Within DFT (r2SCAN), an O atom (bonded to 2 In, 1 Ga and 1 Zn; 2.68 Å from the defect) at an O vacancy holding one H (charge +1; as H on metal; the missing O was bonded to 1 In and 2 Ga; nearest metals Ga at 1.8 Å, In at 2.3 Å, Zn at 2.8 Å, Zn at 2.8 Å and Zn at 3.1 Å) in amorphous mixed oxide of indium, gallium and zinc in the atomic proportions 1:2:1 (remark: such values missed their lab check; a learned potential made the glass) is found to have a ¹⁷O quadrupole coupling constant (C_Q) of 2.28 MHz and an electric field gradient asymmetry parameter of 0.66.

polar orthorhombic (Pca21) Hf0.5Zr0.5O2 with Eu on 6.25% of the cation sites and compensating vacancies on 1.56% of the O sites (stress-free, one quasi-random Hf15Zr15Eu2O63 cell, uniform polarization reversal with the polar and spacer layers swapping roles) was studied in DFT-PBEsol (remark: the same calculation in r2SCAN+rVV10 missed its lab check; real films switch at far lower fields), where its intrinsic coercive field from max. dE/dP along the path, forward switching equals 10.4 MV/cm and its backward intrinsic coercive field (maximum-slope estimate from the switching path) equals 7.2 MV/cm.

Within LAK on r2SCAN geometries, a Zn atom (neighbours O at 2.03, 2.05, 2.07, 2.29 and 2.31 Å; H at 1.69 Å; nearest metal Zn at 2.77 Å; 1.69 Å from the defect) at an O vacancy holding one H (charge -1; as H on metal; the missing O was bonded to 1 In, 2 Ga and 1 Zn; nearest metals Ga at 1.8 Å, In at 1.9 Å, Ga at 2.3 Å, Zn at 2.3 Å and Ga at 3.5 Å) in amorphous mixed oxide of indium, gallium and zinc in the atomic proportions 3:2:1 (remark: such values missed their lab check; a learned potential made the glass; metals trap two of the electrons, and in HSE06 such forms are almost never as stable as charge +1) is found to have a zinc-67 quadrupolar coupling C_Q of -7.8 MHz and an electric field gradient asymmetry parameter of 0.77.

Ca diffusing interstitially in cuprous oxide [Pn-3m, No. 224] (path: the lowest for long-range travel, charge +2) was studied in DFT (r2SCAN) (remark: a rival form or path lies close; it may have changed its form; not checked against measurements), where its lowest migration barrier over all orientations under +2% biaxial strain in the (001) plane equals 0.206 eV and its Em under [110] uniaxial stress at +1% strain (most favourable orientation) equals 0.191 eV.

Within HSE06 ΔSCF on r2SCAN+rVV10 geometries, a C atom (in C4H10AlO; bonded to 3 H and Al) of the adsorbed product of the step O-H* + AlMe2(OiPr) → O-AlMe(OiPr)* + CH4 on hydroxylated (0001) surface of wurtzite ZnO with 5.6 bridging OH groups per nm² (coverage 0.92 per nm²) (remark: its lab check passed, but had no case like this; the slab has an unscreened polarization field; the slab's own field lowers the top's lines by roughly 0.2 eV against the substrate's; the product may have lower forms) is found to have a C 1s binding energy (referenced to the vacuum level of the adsorbate-free surface, calibrated to one measured line) of 286.68 eV.

An Al–Si defect pair (Al(Hf)–Si(Hf)) in ordered Hf0.5Zr0.5O2 [Pc, No. 7] (polar orthorhombic phase, Hf and Zr in alternate (001) planes, charge 0, spin 1/2, about C1 symmetry, nucleus: O with 1 Al at 1.83 Å and 1 Zr at 2.15 Å, with the most spin) was studied in PBEsol on HSE06 geometries (remark: a lower, rearranged state exists), where its ¹⁷O isotropic hyperfine coupling constant equals -28.5 MHz, its anisotropic ¹⁷O hyperfine coupling constant b (A∥ = a + 2b) equals -89.8 MHz, its ¹⁷O quadrupole coupling constant equals -9.03 MHz and its N↑ − N↓ in the atom's Voronoi cell equals 0.586 electrons.

A Hf atom (bonded to 4 Br, and to 4 O of the surface) of intact adsorbed HfBr4 on hydroxylated anatase TiO2(001), with 4.7 terminal OH per nm² (coverage 0.78 per nm²) was studied in PBEsol ΔSCF on r2SCAN+rVV10 geometries (remark: its lab check passed, but had no case like this; the real surface's full reconstruction is left out; its calibration, in a metal, may not carry over; less sure for a transition metal in a compound), where its Hf 4f7/2 binding energy (referenced to the vacuum level of the adsorbate-free surface, calibrated to one measured line) equals 21.93 eV.

An O atom (neighbours In at 2.11 Å (which has 6 O), In at 2.11 Å (5 O), In at 2.20 Å (6 O)) in amorphous In-Zn oxide (In:Zn = 2:1) (defect-free, quenched sample 4) was studied in DFT (r2SCAN) (remark: not checked against measurements; a learned potential made the glass), where its initial-state ΔBE(O 1s) vs. the O mean in the defect-free film equals 0.11 eV.

Within rev-vdW-DF2, the sublimation Ag3(C5BrF6N2)3(s) → Ag3(C5BrF6N2)3(g) (C5BrF6N2 has SMILES FC(F)(F)c1n[n-]c(C(F)(F)F)c1Br) (molecular crystal, space group Pbca, 8 formula units per primitive cell) (remark: this method missed its lab check on differences between like compounds; this functional's sublimation energies depend on the pseudopotentials) is found to have a static-lattice sublimation energy of 200.2 kJ mol⁻¹, a subl. enthalpy (298 K, ΔE_static − 2RT approximation) of 195.3 kJ mol⁻¹, a ΔE (crystal → unrelaxed gas-phase molecules) of 211.5 kJ mol⁻¹ and a negative of the intramolecular strain energy in the crystal of -11.2 kJ mol⁻¹.

Within DFT (r2SCAN), an O atom (bonded to 4 In; 3.23 Å from the defect) at two interstitial H from a split H2 (charge 0; as one H on metal and a hydroxyl; the metals nearest to either H are In at 1.7 Å, In at 2.7 Å, In at 2.8 Å, In at 2.9 Å and In at 3.2 Å) in a-In2O3 (remark: such values missed their lab check; a learned potential made the glass; includes a lasting rearrangement of the glass) is found to have a ¹⁷O quadrupole coupling constant (C_Q) of -2.47 MHz and an electric field gradient asymmetry parameter of 0.71.

Within LAK ΔSCF on r2SCAN geometries, the metal atom (of those within 4 Å) whose 1s level changes most at an O vacancy (charge +2) in amorphous mixed oxide of indium, gallium and zinc in the atomic proportions 4:2:3 (remark: not checked against measurements; a learned potential made the glass; without the cell's charged background, about 0.2 eV higher per unit of positive charge; some sites include a lasting rearrangement of the glass) is found to have an In 3d core-level shift (CLS) averaged over 11 In sites and referenced to the mean In binding energy in the defect-free film of 0.49 eV, a lowest In 3d binding energy shift among 11 In sites with respect to the In average in the defect-free film of -0.10 eV, an In 3d core-level binding energy shift relative to the In average in the defect-free film (maximum over 11 sites where the atom is In) of 0.72 eV, a mean In 3d core-level binding-energy shift over the 4 sites bonded to 4 O (relative to the In mean in the defect-free film) of 0.63 eV and a mean In 3d core-level binding-energy shift over the 7 sites bonded to 5 O (relative to the In mean in the defect-free film) of 0.40 eV.

Within hybrid DFT (HSE06), an In–N defect pair (In(Ga)–N(i)) in wurtzite gallium nitride [P63mc, No. 186] (net spin 2 μB at charge +1 and 1 μB at charge 0, in a metastable form at charge 0) (remark: the pair isn't bound at some charges; such barriers missed their lab check, and real ones can be far lower) is found to have a classical electron capture barrier at charge +1 from the configuration coordinate diagram of 0.14 eV, a Marcus electron-capture barrier, q = +1 of 0.01 eV, a ΔEb for hole capture, q = 0 (classical, from potential energy curves along the configuration coordinate) of 0.30 eV and a ΔEb for h⁺ capture (Marcus), initial charge state 0 of 0.27 eV.

Within CCSD(T)//ωB97X-D3(BJ), the gas-phase dipolar dissociation e⁻ + SiCl2(thf) → SiCl2⁻ + THF⁺ + e⁻ (thf: tetrahydrofuran) (remark: not checked against measurements) is found to have a reaction threshold energy from thermochemistry at 0 K of 9.06 eV.

Within r2SCAN+rVV10, the ligand transfer F* + Zn(CH3)2 → CH3* + ZnF(CH3), which hands CH3 to a top Zr atom (originally bonded to 6 F) on β-ZrF4(100) (1.54 nm² cell) is found to have an equilibrium length of the newly formed C-Zr bond in the optimized product structure of 2.17 Å.

Within r2SCAN+rVV10, the etch step *AlF + *O + HF(g) + HF(g) → *AlF-F + *O-H + HF(g), where F is shared with Al (HF splitting its H-F bond over AlF and O, with a second HF as the proton's relay) on fluorinated α-Al2O3(1-102), with 8.2 terminal F and 8.2 bridging F per nm² (at a site with one Al that starts bonded to O at 1.83, O at 1.85, O at 1.88, O at 1.94, O at 2.00 and F at 1.93 Å, 1.22 nm² cell) (remark: not checked against measurements; other bonds change too; the product isn't quite the equation's; the surface is metastable, as it has a lower form) is found to have a reaction energy from separated reactants to separated products of -1.15 eV, an energy change on forming the adsorbed products from the separated reactants of -2.26 eV and an E_des of the gaseous product of 1.11 eV.

Within r2SCAN ΔSCF on r2SCAN+rVV10 geometries, a C atom (in C5HCuF6O2; bonded to O and 2 C; one of 2 alike) of the adsorbed product of the step Si-H* + Cu(hfac)2 → Si-Cu(hfac)* + Hhfac on Si(100)-(2×1), with one H on each dimer atom (coverage 0.85 per nm²) (remark: its lab check passed, but had no case like this; the product may have lower forms; less sure, as electrons probably drifted into a level that the hole pulls down) is found to have a C 1s binding energy (referenced to the vacuum level of the adsorbate-free surface, calibrated to one measured line) of 291.77 eV.

Within DFT (r2SCAN), oxygen vacancy near the a-Al2O3/a-SiO2 interface (2.1 Å into the amorphous Al2O3 from interface 1, total charge +2, reaction: H in the O vacancy + H on a nearby anion → the vacancy + H2) (remark: one path at one site in one model; an end point may not be fully relaxed; may include a change elsewhere in the stack; the reactants have a lower arrangement; only H's modes are counted; not checked against measurements) is found to have a ZPE correction to Ea,fwd with ordinary hydrogen (protium) of -0.155 eV, a change in forward barrier height due to zero-point energy, deuterated of -0.109 eV, a ZPE correction to the reverse activation energy (H) of -0.026 eV, a ΔZPE‡_rev (D) of -0.018 eV, a reaction ZPE change, products minus reactants, with ¹H of -0.129 eV and a ZPE correction to the reaction energy (D) of -0.091 eV.

Within harmonic transition-state theory on RPBE//rev-vdW-DF2, H2O2* → OOH* + H* on Mo(110) already carrying 12.5 × 10¹⁴ CO/cm² (1.12 nm² cell) (remark: the barrier may be far too high, as the path may not begin at the reactant's lowest pose; only an estimate, as no saddle converged; may be too fast, as any rise to the separated fragments isn't counted; a reactant or product has no intact minimum; the reactant is unbound in this method, so this means little) is found to have a log₁₀ of the forward rate constant kf (s⁻¹) at 200 °C of 8.2, a log₁₀ of the forward rate constant kf (s⁻¹) at 300 °C of 9.1 and a log₁₀ of the forward rate constant kf (s⁻¹) at 400 °C of 9.7.

Within G0W0@ωB97X-D3(BJ)//ωB97X-D3(BJ), gaseous HfOF (name: fluorooxohafnium) (remark: not checked against measurements) is found to have a binding energy of occupied level 7 counted down from the HOMO, degenerate levels counted once of 35.2 eV.

An In atom (bonded to 6 O; 3.89 Å from the defect) at an O vacancy holding one H (charge -1; as H on metal; the missing O was bonded to 2 Ga and 2 Zn; nearest metals Ga at 1.8 Å, Zn at 2.2 Å, Ga at 2.4 Å, Zn at 3.3 Å and Ga at 3.6 Å) in amorphous mixed oxide of indium, gallium and zinc in the atomic proportions 1:3:2 was studied in HSE06 on r2SCAN geometries (remark: such values missed their lab check, which had only other elements; a learned potential made the glass; metals trap two of the electrons, and in HSE06 such forms are almost never as stable as charge +1), where its quadrupole coupling constant C_Q of ¹¹⁵In equals 235 MHz.

The band of the O-H stretch of hydrogen-bonded OH bonded to Si (the higher in wavenumber of 2 such; one mode per cell) at the reacting site after the step O-H* + O-Hf(OH)3* → (O)2Hf(OH)2* + H2O (earlier: HfCl4 binds at O-H and loses Cl as HCl, then H2O replaces the grafted group's Cl with OH, releasing HCl (three times)) on a-SiO2 (4.1 OH/nm²) (1.5 nm² cell) was studied in DFT-PBEsol (remark: not checked against measurements; one small patch, and a learned potential made the glass; the product may have lower forms; rough, from few k-points), where its integrated IR absorption intensity per cell, summed over both in-plane polarisations equals 2500 km/mol.

Ge(110), with one H on each top Ge atom, after adsorbing 0.7 HCl per nm² (1.36 nm² cell) was studied in HSE06//r2SCAN+rVV10 (remark: a rebuilt layer, which a real surface needn't reach; r2SCAN+rVV10 missed its lab check on level shifts), where its highest occupied energy level in the top half of the slab with respect to vacuum equals -4.88 eV and its E_CBM − E_vac for the slab's top half equals -3.45 eV.

Within DFT (r2SCAN), a Re-for-C substitution (Re(C)) in silicon carbodiimide nitride [Aea2, No. 41] is found to have a Q_Bader(Re), q = +3 of 2.36 e, a Q_Bader(Re), q = +2 of 2.10 e, a Q_Bader(Re), q = +1 of 1.71 e, a Q_Bader(Re), q = 0 of 1.81 e, a Q_Bader(Re), q = -1 of 1.69 e and a Q_Bader(Re), q = -2 of 1.87 e.

Within hybrid DFT (HSE06), Li on Zn's site next to Li on Zn's site in InGaZnO4 [P2/m] (Ga and Zn ordered in rows, charge -1, spin 1/2, about Cs symmetry, nucleus: O with 1 Li at 1.95 Å and 3 In at 2.12 to 2.14 Å, 2.87 Å from the atom with the most spin, mean of 2 alike) is found to have a PAW-sphere p spin population of the atom of 0.018 electrons.